Computed values

r²SCAN + Kubo-Greenwood on PBEsol geometries predicts that amorphous TiAl (melt-quenched, atoms at rest) (remark: this method missed its lab check on glasses; a learned potential made the glass) has a residual (temperature-independent) part of the resistivity of 194 μΩ-cm.

r²SCAN+rVV10 gives Gd-doped layered hexagonal Al<sub>0.67</sub>Sc<sub>0.33</sub>N (16.7% of cation sites, layers held flat) (σ = 0, single SQS configuration, Al<sub>24</sub>Sc<sub>16</sub>Gd<sub>8</sub>N<sub>48</sub>) a V per cation of 24.57 Å3 and a c/a lattice parameter ratio of 1.276.

scalar-relativistic Hartree-Fock predicts that an isolated system of one neutral aluminum atom and one neutral bromine atom (head-on impact, CM-frame energies, lowest electronic state obtained) (remark: not checked against measurements) has a classical turning point at 1 eV of 1.726 angstrom, a classical turning point at 3 eV of 1.653 angstrom, a classical turning point at 10 eV of 1.493 angstrom, a classical turning point at 30 eV of 1.269 angstrom, a classical turning point at 100 eV of 0.961 angstrom and a classical turning point at 300 eV of 0.711 angstrom.

RPBE on rescaled r²SCAN geometries gives S at a vacancy trap on the Al sublattice of CuAl<sub>2</sub> (I4/mcm) (remark: not checked against measurements) a log10 of the vacancy concentration per host atom required to trap 50% of the S at 100 °C of -17.4, a log10 of the vacancy concentration per host atom required to trap 50% of the S at 400 °C of -10.1 and a log10 of the vacancy concentration per host atom required to trap 50% of the S at 800 °C of -6.8.

DFT-PBEsol gives the band of the bend of SiH bonded to three Si (4 modes per cell) at the reacting site before the step SiH2Cl2(g) → SiH2Cl* + Cl* (at two bonded surface atoms (bare Si and bare Si)) on otherwise H-covered Si(110) (1.3 nm² cell) an intensity-weighted mean harmonic frequency of 592 cm-1.

DFT-r2SCAN gives the tungsten-vacancy pair (WHf–VZr) in ordered Hf<sub>0.5</sub>Zr<sub>0.5</sub>O<sub>2</sub> (Pc) (polar orthorhombic, layer-by-layer Hf/Zr ordering on (001), defect charge -2) a Bader charge on a single O atom at 3.8 Å from the defect centre of -1.28 e, a Bader charge on a single O atom at 3.9 Å from the defect centre of -1.30 e and a Bader charge on a single O atom at 4.1 Å from the defect centre of -1.27 e.

HSE06-D3(BJ)//r²SCAN+rVV10 predicts that the reaction H2S(g) → SH* + H* (dissociative adsorption) at the two atoms of one dimer (bare As and bare As) on clean GaAs(001)-β2(2×4) (first-layer dimer, supercell area 2.55 nm²) (remark: not checked against measurements) has an energy of the product relative to the separated reactants of 0.23 eV.

ωB97M-V/SMD//B3LYP-D4 predicts that the third transition state in the aqueous cleavage of the Si-Si bond of SiH(GeH3)2-SiH3 (a cluster model of SiGe) by HF2⁻ (3 further explicit waters, etchant at 1 mol/L, associative path; at this point: 2 H transfers) has an IAO charge on the central Si atom of 0.79 e and a partial charge on the leaving silicon from intrinsic atomic orbital analysis of -0.18 e.

PBEsol (partly with r²SCAN force constants) + T-matrix and Boltzmann transport gives aluminum incorporated on the carbon sublattice (AlC) in 3C-SiC (F-43m) (net charge +3, 2 unpaired e⁻, Al relaxes off-site to a V-Al_i-like complex, no scattering by free electrons or holes) (remark: the same calculation in r2SCAN missed its lab check on dopants that give free carriers; the defect's scattering is probably a little low; leaves out scattering by the defect's spin or reorientation; may not be converged in the phonon mesh; from a small supercell, whose images affect the defect strongly) a lattice thermal conductivity at 300 K for a defect concentration of 1 × 10¹⁷ cm⁻³ of 478 W/mK, a κ<sub>L</sub> at 300 K with 1 × 10¹⁸ defects/cm³ of 446 W/mK, a phonon thermal conductivity at 300 K and a defect density of 1 × 10¹⁹ cm⁻³ of 324 W/mK and a k<sub>ph</sub> (300 K, defect conc. 1e20 cm⁻³) of 154 W/mK.

r²SCAN+rVV10 gives the reaction MoCl5 → MoCl4* + Cl* on bare Cu(111) surface (simulation cell cross-section 0.88 nm²) a transition-state Bader charge of the reacting Cu atom of 0.16 e, a transition-state Bader charge of the reacting Mo atom of 1.49 e and a transition-state Bader charge of the reacting Cl atom of -0.55 e.

BEEF-vdW on rev-vdW-DF2 geometries predicts that an ordered monolayer of the phosphonic acid C4H11O3P (R-PO(OH)2 → RPO3H* + H*, R = butyl, H* on a surface anion) on pristine (101) face of TiO<sub>2</sub> in the anatase structure (remark: this kind of calculation missed its lab check; at one density or more, protons moved, so the layer isn't quite the equation's product) has a surface coverage that minimizes the energy per molecule (out of 2.58, 3.45 and 5.17) of 3.45 molecules/nm².

RPBE//rev-vdW-DF2 gives the step from cyclo[C(C(CH)(CH<sub>3</sub>))CHCHC(CH<sub>3</sub>)CHCH]* and O* (initial state) to cyclo[C(C(CH)(CH<sub>3</sub>))CHCHC(CH<sub>2</sub>)CHCH]* and OH* (final state) on the Ru(10-11) facet an E<sub>TS</sub> − E<sub>IS</sub>, with the reactants adsorbed separately as the initial state of 1.40 eV.

DFT-r2SCAN gives an O atom (neighbours Zn at 1.88 Å (which has 4 O), Zn at 1.93 Å (3 O), In at 2.13 Å (6 O); 2.49 Å from the defect) at interstitial H (charge 0; as H on metal; nearest metals Zn at 1.6 Å, Zn at 1.7 Å, Zn at 1.9 Å, Zn at 3.2 Å and Zn at 3.2 Å) in amorphous In-Ga-Zn-O (In:Ga:Zn = 2:1:3) (remark: a learned potential made the glass; the structure isn't a minimum in HSE06; this form is never the stable one in HSE06) a s-orbital spin population in the atom's PAW sphere of 0.003 electrons and a p-orbital spin population in the atom's PAW sphere of 0.085 electrons.

rev-vdW-DF2//r²SCAN+rVV10 predicts that an inhibitor layer of phenylphosphonic acid (bound by PhPO3H2 → PC6H6O3* + ½ H2) on bare Mo(110) surface (simulation cell cross-section 1.54 nm²) (remark: r2SCAN+rVV10 missed its lab check on layers' densities and losses) has an areal density at saturation (limit: no sites left, or further molecules bound more than 2.0 eV less strongly than the first) of 2.0 molecules per nm².

HSE06-D3//r²SCAN+rVV10 gives SiMe4 adsorbed on hydroxylated rutile SnO2(110), with 4.7 terminal OH and 4.7 bridging OH per nm² (molecular adsorption, coverage 0.78 nm⁻²) (remark: not checked against measurements; depends on the slab's thickness) an electronic adsorption energy ΔE<sub>ads</sub>, exothermic negative of -0.50 eV.

DFT-HSE06 predicts that gold incorporated on the zinc sublattice (AuZn) in wurtzite ZnO (P6<sub>3</sub>mc) (charge +2, spin 1/2, about Cs symmetry, nucleus: O with 4 Zn at 1.94 to 1.98 Å, 3.09 Å from the atom with the most spin, mean of 2 alike) has a ¹⁷O principal hyperfine coupling constant (smallest in magnitude) of 0.82 MHz, an intermediate-magnitude principal value of the ¹⁷O hyperfine tensor of 0.89 MHz, a largest-magnitude principal value of the ¹⁷O hyperfine tensor of -14.5 MHz and a core contribution to the ¹⁷O Fermi contact term of 4.33 MHz.